Calculations on Er2Ti2O7 [Fd-3m] with HSE (remark: 4f levels left out) yield a calculated smallest direct band-gap energy E_g,dir of 4.49 eV.